Calculated properties

We ran PBE0-D4//rev-vdW-DF2 on the sublimation Ce2(OtBu)8(s) → Ce2(OtBu)8(g) (molecular solid crystallizing in P21/c, primitive cell containing 2 formula units) (remark: the same calculation in rev-vdW-DF2 missed its lab check on differences between like compounds) and found that its vibrationless sublimation energy Δ_subE at 0 K is 138.1 kJ mol⁻¹, its enthalpy of sublimation at 298 K is 135.5 kJ mol⁻¹ and its dispersion component (D4) of the static energy of sublimation is 163.0 kJ mol⁻¹.
When Br bound to a monovacancy in Cu (Fm-3m) (bromine uptake from HBr with H2 evolution, at a site bordered by 12 Cu, counting the cost of creating the vacancy) is calculated with r²SCAN+rVV10 on rescaled r²SCAN geometries (remark: not checked against measurements), the solution energy E_sol excluding zero-point energy is 2.65 eV and the E_sol incl. r2SCAN ZPE is 2.64 eV.
When a substitutional P impurity at the Si site neighboring a substitutional F impurity at the O site in sinoite (Si2N2O) (charge +1, spin 1/2, about C1 symmetry, nucleus: N with 1 P at 1.64 Å and 2 Si at 1.76 to 1.77 Å, 1.64 Å from the atom with the most spin) is calculated with r²SCAN on HSE06 geometries, the ¹⁴N nuclear quadrupole coupling constant is -2.63 MHz and the spin density integrated over the atom's Voronoi cell is 0.099 electrons.
We ran HSE06 on a Ga vacancy near the interface of Al2O3 on Ga-terminated GaAs(001) (6.1 Å into the GaAs from interface 1, the upper cation-terminated (001) face of GaAs against Al2O3, at a site bonded to 4 As) (remark: one site in one model; a metastable level; the defect moves or rebonds away from this site; not converged with the cell's size; this method missed its lab check) and found that its ε(+1/0) − E_VBM, GaAs is 0.94 eV, its trap depth below the GaAs conduction band edge, +1/0 transition is 0.31 eV, its thermodynamic charge-state transition energy (+1/0) measured from the valence band top of amorphous Al2O3 is 3.67 eV and its E_C − E_t (+1/0, a-Al2O3) is 1.76 eV.
When a substitutional Ge impurity at the Si site neighboring a substitutional Ga impurity at the Si site in low quartz (SiO2) (charge 0, spin 1/2, about C1 symmetry, nucleus: Ga with 4 O at 1.75 to 2.01 Å, part of the defect, 2.01 Å from the atom with the most spin) is calculated with r²SCAN on HSE06 geometries (remark: HSE06, which gave the structure, may spread the hole too far), the C_Q(⁶⁹Ga) is 61.6 MHz and the spin density integrated over the atom's Voronoi cell is -0.010 electrons.
We ran RPBE on rescaled rev-vdW-DF2 geometries on Nb in place of one Ir atom 4.6 Å below the stepped Ir(211) surface (remark: the same calculation in rev-vdW-DF2 missed its lab check on pure metals) and found that its Nb_Ir defect formation energy with chemical potentials from solid Nb and solid Ir is -1.80 eV.
When O interstitial in low-density amorphous InGaZnO4 (5.53 g/cm³) (at a site where it rests at charge 0 as a peroxide ion, with O bonded to Zn at 2.00 Å, Ga at 2.05 Å, In at 2.38 Å, and O bonded to Zn at 1.97 Å, Zn at 2.11 Å) is calculated with DD-PBE0 (remark: a learned potential made the glass; not checked against measurements, and a related check on crystals missed; a single hole may be bound too weakly; one site in one model; includes a lasting rearrangement of the glass), the effective electron–electron correlation energy U is -0.27 eV.
We ran ωB97X-D3(BJ) on the gas-phase silyl-transfer TS leading from the reactants YCl3 and Si2Cl6 to the products Y(SiCl3)Cl2 and SiCl4 (singlet pathway) and found that its imaginary frequency ν‡ (absolute value) is 101 cm⁻¹, its yttrium–chlorine interatomic distance (shorter additional reactant–reactant bond) is 2.64 angstrom, its Mayer BO (Y-Cl, shorter additional reactant–reactant bond) is 0.49, its yttrium–chlorine interatomic distance (longer additional reactant–reactant bond) is 2.74 angstrom, its Mayer BO (Y-Cl, longer additional reactant–reactant bond) is 0.34 and its Hirshfeld charge of the first reactant fragment is -0.12 e.
We ran PBEsol on rescaled r²SCAN geometries on the V_Ti–S complex in titanium nitride (Ti2N) (P42/mnm) (S coordinated by 5 Ti and 4 N, vacancy formation energy included, S referenced to S2 gas and removed Ti to elemental Ti) (remark: not checked against measurements) and found that its solution energy E_sol excluding zero-point energy is 1.61 eV and its E_sol incl. r2SCAN ZPE is 1.65 eV.
When Li interstitial in a-Ta75Si25 (geometry-optimized from the largest cavities, site average) is calculated with RPBE on r²SCAN geometries (remark: not checked against measurements; a learned potential made the glass), the E_sol (ref. bulk Li) is 1.37 eV.
We ran r²SCAN ΔSCF on HSE06 geometries on an N atom (bonded to 3 Si at 1.74 to 1.75 Å; 2.8 Å from the defect's centre; 1.4 Å into the amorphous Si4O5N2 from the interface) at a Si dangling bond (backed by three Si, a centre of the Pb family) with N in place of the Si (charge 0; 0.8 Å into the Si from the interface) in a stack of Si4O5N2 on Si(001) (remark: atoms' shifts narrowly missed their lab check; one small model of the interface) and found that its N 1s core-level shift relative to the same atom in the defect-free structure is 0.23 eV.
We ran PBEsol on HSE06 geometries on a Ga-on-As antisite neighboring an As-on-Ga antisite in zinc-blende GaAs (charge +1, spin 1/2, about Cs symmetry, nucleus: As with 4 Ga at 2.44 to 2.48 Å, 3.98 Å from the atom with the most spin, mean of 2 alike) (remark: probably depends on the cell's size; sensitive to the k-mesh; the isotropic part lacks core polarization; in a test radical the isotropic part was over 25% off the all-electron value) and found that its isotropic part of the ⁷⁵As hyperfine interaction is 34.4 MHz and its b(⁷⁵As) (anisotropic hf term, A∥ = a + 2b) is 23.2 MHz.
When a substitutional Pt impurity neighboring a substitutional B impurity in diamond cubic Si (Fd-3m) (net spin moment: 0 μB for charge +1, 1 μB for charge 0) is calculated with r2SCAN (remark: such values missed their lab check), the PL FWHM (0 K, electron capture, initial charge +1) is 0.09 eV and the emission FWHM at 0 K for hole capture in charge state 0 is 0.07 eV.
We ran r2SCAN on a substitutional As impurity at the Te site neighboring a substitutional As impurity at the Te site in zinc-blende CdTe (charge state +2) (remark: such values missed their lab check, which had only other elements) and found that its Cd 3d initial-state CLS (binding-energy scale, perfect-crystal reference) of one atom at a distance of 2.5 Å from the defect centre is 0.67 eV, its initial-state Cd 3d BE shift vs. pristine bulk (one atom at 3.3 Å from the defect center, lower-valued of 2 distinct environments there) is 0.27 eV, its Cd 3d BE(defective) − BE(pristine), initial state only, single atom, higher-valued of 2 kinds of site at 3.3 Å from the defect centre is 0.39 eV, its Te 3d initial-state CLS (binding-energy scale, perfect-crystal reference) of one atom at a distance of 3.5 Å from the defect centre is 0.81 eV, its Cd 3d initial-state CLS (binding-energy scale, perfect-crystal reference) of one atom at a distance of 3.5 Å from the defect centre is 0.46 eV and its Cd 3d initial-state CLS (binding-energy scale, perfect-crystal reference) of one atom at a distance of 3.6 Å from the defect centre is 0.68 eV.
We ran r2SCAN on a native C interstitial neighboring a substitutional S impurity in C (Fd-3m) (charge +2, C1 symmetry, atom: the defect's C, with 3 C and 1 S as neighbours) and found that its highest single-atom vibrational wavenumber with all other atoms frozen is 1454 cm⁻¹, its middle principal Einstein frequency of the atom with the rest of the lattice held fixed is 1032 cm⁻¹ and its Einstein wavenumber along the softest principal axis (all other atoms fixed) is 839 cm⁻¹.
We ran PBE0-D3(BJ)//ωB97X-D3(BJ) on the reactant complex of the gas-phase ligand exchange TiHCpCl2 + BH3 → TiH2CpCl + BH2Cl (spin singlet) (remark: not checked against measurements) and found that its H − H(separated reactants) at 298 K is -174.3 kJ mol⁻¹.
When a substitutional Zr impurity at the Al site neighboring a substitutional La impurity at the Al site in alpha-Al2O3 (charge -1, spin 1, about C1 symmetry, nucleus: Al with 6 O at 1.73 to 2.03 Å, 3.32 Å from the atom with the most spin) is calculated with HSE06, the e²qQ/h of ²⁷Al is -11.2 MHz, the nuclear quadrupole coupling asymmetry η is 0.20, the spin density integrated over the atom's Voronoi cell is 0.005 electrons, the integrated s spin density inside the atomic PAW sphere is 0.003 electrons, the p-projected spin magnetization within the atom's PAW sphere is 0.002 electrons and the N_d↑ − N_d↓ in the atom's PAW sphere is 0.001 electrons.
We ran HSE06 ΔSCF on r²SCAN+rVV10 geometries on a surface O atom (bonded to 3 Hf; 3.8 Å below the adsorbate-free surface's top heavy atom) beside reacted Al(NMe2)3 (turned into C6H19AlN3 (with H from the slab, on Hf and O)) on non-crystalline HfO2 carrying 6.7 OH per nm² of surface (adsorbed at a surface density of 0.84 × 10¹⁴ per cm²) (remark: its lab check passed, but had no case like this; one small patch, and a learned potential made the glass; other products may be lower) and found that its O 1s BE (vs. E_vac of the adsorbate-free surface, one-point calibration to experiment) is 534.34 eV and its O 1s CLS relative to the substrate component is -0.01 eV.
We ran r²SCAN on r²SCAN+rVV10 geometries on a C atom (bonded to H, 2 C and Ru; C-C 1.42 to 1.43 Å, C-Ru 2.30 Å; one of 5 alike) of intact adsorbed RuCp2 on bare RuAl(110) (coverage 1.00 per nm²) (remark: partly dissociated, with a bond stretched by over 18%; at best metastable, as a reacted form is lower) and found that its ground-state Bader charge of C is -0.12 e, its atoms-in-molecules (AIM) charge on C with the core vacancy present and its charge counted is -1.25 e, its extra electrons in the adsorbate's Bader volumes with the core hole relative to the ground state (overestimate of charge transfer) is 0.83 and its CLS_max − CLS_min for C 1s over like atoms (initial state) is 0.45 eV.
When SiHCl3 on the chlorinated rutile TiO2(110) surface carrying 2.6 terminal and 2.6 bridging Cl atoms per nm² (intact molecule, surface coverage 0.87 nm^-2) is calculated with r²SCAN+rVV10, the surface deformation energy is 0.04 eV, the adsorbate deformation energy is 0.01 eV, the interaction energy between the deformed adsorbate and the deformed surface is -0.70 eV, the ΔE_c,nl on adsorption (nonlocal dispersion term) is -0.45 eV, the ΔZPE_ads is 0.02 eV and the highest adsorbate harmonic frequency is 2226 cm⁻¹.
We ran RPBE//rev-vdW-DF2 on the reaction Ti(CH3)2Cp2* + H* → Ti(CH3)Cp2* + CH4* on Si/Ti-terminated C54-TiSi2(131) (axes a < b < c) (remark: this method puts whole depositions too far uphill; an adsorbate's ring lies on the surface, and has nearly left its metal) and found that its reaction energy at infinite separation of the adsorbed species is -1.00 eV.
When a-In-Ga-Zn-O (In:Ga:Zn = 2:2:1) containing an H_i defect (N = 168 atoms, sample 2, E_F − E_CBM = 0, with respect to ½H2) is calculated with HISS (remark: a learned potential made the glass; the activation energy is too high, to judge by measurements), the formation plus migration energy for long-range diffusion, from the lowest-energy site, charge state +1 is 0.63 eV.
When an O atom (bonded to 1 Ga and 3 Zn at 1.86 to 2.05 Å) in amorphous gallium-zinc oxide (1:2 Ga:Zn) (defect-free, melt-quenched sample 6) is calculated with r²SCAN with semicore states (remark: such values missed their lab check; a learned potential made the glass), the C_Q(¹⁷O) is -3.16 MHz.
When an O atom (in C2H6InO3; bonded to H and O; donating an H bond to O) of the adsorbed product of the step O-InMe2* + O3 → O-InMe(CH2-OOOH)* (earlier: InMe3 binds at O-H and loses Me as CH4) on surface-hydroxylated bixbyite-structured In2O3(111) bearing 3.4 bridge-bonded OH per nm² (adsorbed at a surface density of 0.56 × 10¹⁴ per cm²) is calculated with r²SCAN ΔSCF on r²SCAN+rVV10 geometries (remark: its lab check passed, but had no case like this; the product may have lower forms; less sure, as electrons probably drifted into a level that the hole pulls down), the O 1s BE (vs. E_vac of the adsorbate-free surface, one-point calibration to experiment) is 537.58 eV, the O 1s CLS relative to the substrate component is 3.71 eV and the screening component of the substrate-referenced oxygen 1s binding-energy shift is 0.64 eV.